Computed values

Ni3P-type Ta3Ge
functional: r²SCAN
mean vibrational wavenumber of the Ta sublattice: 128 cm-1
mean vibrational wavenumber of the Ge sublattice: 224 cm-1

FeCa2N2 (space group C2/m, #12)
functional: r²SCAN
N a-axis RMS displacement at 298 K: 0.084 angstrom
b-axis RMS displacement of N at 298 K: 0.089 angstrom
u_rms,∥c(N, 298 K): 0.084 angstrom

CuHf5Sb3 (space group P63/mcm, #193)
functional: r²SCAN
u_rms,∥c(Hf, 298 K): 0.069 angstrom
298 K rms displacement ⟨u_⊥c²⟩^(1/2) of hafnium atoms: 0.071 angstrom
u_rms,∥c(Cu, 298 K): 0.098 angstrom
298 K rms displacement ⟨u_⊥c²⟩^(1/2) of copper atoms: 0.078 angstrom
u_rms,∥c(Sb, 298 K): 0.074 angstrom
298 K rms displacement ⟨u_⊥c²⟩^(1/2) of antimony atoms: 0.069 angstrom

L12 TaIr3 (space group Pm-3m)
functional: r2SCAN + spin-orbit coupling
remark: The undoped crystal's own electrons and holes change the coefficient by 10 μV/K or more up to 10²¹ per cm³ at 300 K, up to 10²¹ at 600 K and up to 10²¹ at 900 K, and the second set's often at heavier doping and lower temperature too. Those values, of which some even have their sign reversed, hang on the overlap, and on giving electrons and holes the same relaxation time
thermoelectric power of the undoped crystal at 300 K with density-of-states scattering: -8 uV/K
thermoelectric power of the undoped crystal at 600 K with density-of-states scattering: -14 uV/K
thermoelectric power of the undoped crystal at 900 K with density-of-states scattering: -17 uV/K

ZrU2S5 (space group Pnma, #62), absolute temperature 600 K
functional: r²SCAN
frequency at which the normalised accumulated lattice thermal conductivity for 100 nm crystallites reaches 50%: 43 cm-1
frequency at which the normalised accumulated lattice thermal conductivity for 100 nm crystallites reaches 90%: 108 cm-1

InRh2Ta2Sb (space group I-42d, #122), holes
functional: HSE06 + spin-orbit coupling
maximum power factor divided by relaxation time at 300 K: 7.7 ×10¹⁰ W/(m K² s)
maximum power factor divided by relaxation time at 600 K: 22 ×10¹⁰ W/(m K² s)
maximum power factor divided by relaxation time at 900 K: 35 ×10¹⁰ W/(m K² s)

double perovskite NbCoSr2O6 (space group Fm-3m, #225), absolute temperature 300 K
functional: r2SCAN+U
lattice thermal conductivity κ_L: 8.7 W/m·K
isotopically pure κ_ph: 8.7 W/m·K
κ_L at 100 nm grain size: 7.2 W/m·K
lattice component of thermal diffusivity: 3.2 mm²/s
heat capacity at constant volume (C_v): 2.74 MJ/(m³ K)
heat-capacity-weighted anharmonic linewidth (% of frequency): 1.8

δ-germanium(IV) sulfide (space group I41/acd, #142), absolute temperature 600 K
functional: r2SCAN+rVV10
median mean free path of heat-carrying phonons: 16 nm
median v_g (heat carriers): 2.1 km/s
median phonon scattering time for heat-carrying modes: 7.1 ps